Calculated properties

According to HSE06 ΔSCF on r2SCAN+rVV10 geometries, a surface Hf atom (bonded to 6 O, and to O of the adsorbate; 1.1 Å below the adsorbate-free surface's top heavy atom) beside intact adsorbed acetylacetone (enol) on clean monoclinic HfO2(001) surface (coverage 0.95 per nm²) (remark: its lab check passed, but had no case like this; the surface is metastable, as it has a lower form; its calibration, in a metal, may not carry over; at best metastable, as a reacted form is lower; a bond of the surface opens; less sure for a transition metal in a compound) has a core-level Hf 4f7/2 binding energy (from the vacuum level of the adsorbate-free surface, calibrated to one measured line) of 22.26 eV. At the PBEsol ΔSCF on r2SCAN+rVV10 geometries level, a Hf atom (bonded to O and 11 C, and to O of the surface) of intact adsorbed Hf(MeCp)2Me(OMe) on dried amorphous SiO2, with strained, exposed Si and 1.4 free OH per nm² (coverage 0.69 per nm²) (remark: its lab check passed, but had no case like this; one small patch, and a learned potential made the glass; the surface is metastable, as it has a lower form; its calibration, in a metal, may not carry over; less sure for a transition metal in a compound) shows a core-level Hf 4f7/2 binding energy (from the vacuum level of the adsorbate-free surface, calibrated to one measured line) of 21.06 eV.